We ran PET-OMat-S (machine-learned potential) on neutral antisite nickel on the arsenic sublattice (NiAs) in cubic NiAsSe (P2_13) (24-atom cell, from the pure elements) and found that its E_f is 1.44 eV.
When Y2Ni2Ge (Immm) is calculated with GGA-PBEsol, the V/N is 17.7 Å3/atom.
When the (110) surface of zinc-blende GaN (F-43m) (4.8 Å film) is calculated with PBE0@PBE, the electron affinity (EA) is 3.68 eV. In the lab, GaN (P63mc) shows an electron affinity of 4.1 eV (n-type).
When the (110) surface of Li2PdGa (F-43m) (8.5 Å film) is calculated with DFT-LDA, the electronic DOS in a window of about ±0.2 eV centered on the Fermi energy is 0.408 states/eV per atom.
When a substitutional potassium impurity at the silver site (KAg) in orthorhombic AgAuF4 (Fmmm) (1 in 4) is calculated with SevenNet-l3i5 (machine-learned potential), the substitutional energy is -3.95 eV.
We ran GGA-PBE on wurtzite InSb(11-20) (P6_3mc) (7.0 Å film) and found that its valence band maximum below the vacuum level is 4.91 eV. When InSb (F-43m) is measured, the ionisation energy is 4.8 eV (sum of gap and electron affinity).
We ran GGA-PBEsol on a (001)-oriented slab of NiO (about 10 Å thick, with Cu for the outermost Ni) and found that its electron work function is 4.39 eV.
When rhombohedral Al4C3(11-20) (6.7 Å film) is calculated with HSE06 hybrid DFT, the calculated E_gap is 2.23 eV. As measured, bulk Al4C3 (R-3m) has a band gap of 3.0 eV (approximate value).